Compound & System & Functional & Remark & Result \\
\hline
a-SiO$_{2}$ (free OH termination) + 0.7 HF(ads)/nm² in a rearranged geometry & 1.45 nm² slab cell & r²SCAN+rVV10 & a rebuilt layer, which a real surface needn't reach; from a provisional projection; one patch of a glass that a learned potential made & mean ICOHP of the intact back bonds to Si before the modification (surface O bonded to 1 H of the added atoms) -8.16 eV; mean ICOHP of the intact back bonds to Si after the modification (surface O bonded to 1 H of the added atoms) -8.84 eV \\
bare (111)-oriented copper surface & surface Cu atom (bonded to 9 Cu, and to Ti of the adsorbate; 0.2 Å below the adsorbate-free surface's top heavy atom) beside intact adsorbed TiBr4, surface coverage 1.14 nm⁻² & r²SCAN on r²SCAN+rVV10 geometries & - & Bader charge of Cu (ground state) -0.35 e; Bader charge of Cu (with the core hole, counting its charge) 0.10 e \\
Ru (0001), bare & reaction C2F3O2* → C2F3O* + O* at a full inhibitor layer of CF3COOH (bound by CF3COOH → C2O2F3* + ½ H2; 6.3 per nm²), in-plane cell area 1.57 nm² & RPBE//r²SCAN+rVV10 & r2SCAN+rVV10 missed its lab check on layers' densities and losses; the products may lie far above their lowest places & reaction energy (to the adsorbed products) 1.17 eV \\
(2×1)-reconstructed Si$_{0.5}$Ge$_{0.5}$(100) surface with each dimer atom capped by a single H & band of the Ge-H stretch of GeH bonded to two Ge and Si (one mode per cell), 1.2 nm² per periodic cell & r²SCAN+rVV10 & one random arrangement of the alloy & harmonic wavenumber 2061 cm-1; anharmonic wavenumber (Morse estimate) 1980 cm-1; harmonic wavenumber with D in place of H 1467 cm-1 \\
β-silicon nitride & (Ti$_{\mathrm{Si}}$ + Si$_{\mathrm{N}}$) complex, charge +3, Cs symmetry, local vibrational mode: the 3rd highest of 4, mostly of atoms other than the defect's Si, in a phonon gap & HSE06 at r²SCAN's lattice & its lab check passed, but had no case like this & harmonic wavenumber 800 cm-1 \\
an isolated pair of neutral Kr and Hf atoms & lowest electronic state found, relative to the separate atoms & scalar-relativistic ωB97M-V & not checked against measurements & interaction energy (0.8 Å apart) 538.6 eV; interaction energy (0.9 Å apart) 336.9 eV; interaction energy (1 Å apart) 216.5 eV \\
reaction Ti(CH3CH(CH3)O)(NH3)* → Ti(CH3CH(CH3)O)(NH2)* + H* on N/Ti-terminated TiN(100) & - & r²SCAN+rVV10//rev-vdW-DF2 & the same calculation in rev-vdW-DF2 missed its lab check; the barrier may be too low, as DFT didn't follow the whole path & activation barrier from the adsorbed reactant 0.36 eV \\
wurtzite Al$_{0.75}$Sc$_{0.25}$N with germanium substituted on 12.5% of cation sites and a compensating cation-vacancy concentration of 4.17% of cation sites & cell and ions relaxed to zero stress, single Al$_{28}$Sc$_{12}$Ge$_{6}$N$_{48}$ SQS cell & r²SCAN+rVV10 & - & density 3.668 g/cm³; effective polar phonon frequency (perpendicular to c) 595 cm-1; effective polar phonon frequency (along c) 433 cm-1 \\
non-crystalline HfO$_{2}$ with 6.7 surface OH groups per square nanometer & reaction HfCl4 → HfCl3* + Cl* at a full inhibitor layer of iodoethane (bound by EtI → C2H5* + I*; 1.7 per nm²), supercell area 1.19 nm², p$_{gas}$ = 10 Pa & transition-state theory on rev-vdW-DF2//r²SCAN+rVV10 & not checked against measurements; one patch of a glass that a learned potential made; the product can fall back, so it assumes a further step that takes 1 s; with estimated vibrations & log10 of the net rate per site in s⁻¹, ignoring competing reactions (150 °C) -6.0; log10 of the net rate per site in s⁻¹, ignoring competing reactions (250 °C) -5.7; log10 of the net rate per site in s⁻¹, ignoring competing reactions (350 °C) -6.9 \\
Ni(CH3C(O)CHC(CH2)O) adsorbed on Si-terminated NiSi2(111) & - & rev-vdW-DF2 & this method missed its lab check & formation energy (against Ni(s), CH4(g), H2O(g) and H2(g)) 3.81 eV \\
bare W(110) & reaction [C4H10O3Si]H* + MoCl5 → [C4H10O3Si]MoCl4* + HCl at a full inhibitor layer of butyltrihydroxysilane (bound by Si(nBu)(OH)3 → SiC4H11O3* + ½ H2; 5.4 per nm²), 1.48 nm² cell & rev-vdW-DF2//r²SCAN+rVV10 & not checked against measurements & reaction energy (from the separated reactants to the separated products) 0.94 eV \\
gaseous (allyl)(cyclopentadienyl)palladium (PdCp(allyl)) & C atom (bonded to H, 2 C and Pd; C-C 1.40 to 1.44 Å, C-Pd 2.41 Å; one of 5 alike), isolated molecule & PBEsol ΔSCF on r²SCAN+rVV10 geometries & its lab check passed, but lacked some of these elements & core-level C 1s binding energy (from the vacuum level, calibrated to one measured line) 289.83 eV; core-level C 1s binding-energy shift (relative to C bonded to 4 H in gaseous CH4) -1.01 eV \\
gaseous MoCpBr⁺ & quartet, cation of: bromo(cyclopentadienyl)molybdenum & ωB97X-D3(BJ) & - & zero-point energy 2.354 eV \\
amorphous InGaZnO4 & In atom (with a share of the trapped electrons; neighbours O at 2.10, 2.10, 2.20, 2.29 and 2.42 Å; nearest metal Ga at 3.16 Å; 2.12 Å from the defect) at an O vacancy (charge 0; the missing O was bonded to 1 In, 1 Ga and 1 Zn; nearest metals Ga at 1.8 Å, In at 2.1 Å, Zn at 2.4 Å, Ga at 2.8 Å and Ga at 3.2 Å) & DFT (r2SCAN) & such values missed their lab check, which had only other elements; a learned potential made the glass; it may ionize in a larger cell; the sign means little, as η is near 1 & quadrupole coupling C_Q of ¹¹⁵In -251 MHz; field-gradient asymmetry η 0.85 \\
an isolated pair of neutral Ir and Tl atoms & lowest electronic state found, spin-unrestricted & scalar-relativistic r²SCAN & - & net number of unpaired spins (1.8 Å apart) 2; net number of unpaired spins (2 Å apart) 2; net number of unpaired spins (2.2 Å apart) 2; net number of unpaired spins (2.4 Å apart) 2 \\
TiBr⁺ formation from gas-phase TiBr$_{2}$ (e⁻ + TiBr$_{2}$ → TiBr⁺ + Br + 2e⁻) & - & PBE0-D3(BJ)//ωB97X-D3(BJ) & not checked against measurements & thermochemical threshold energy at 0 K 11.34 eV \\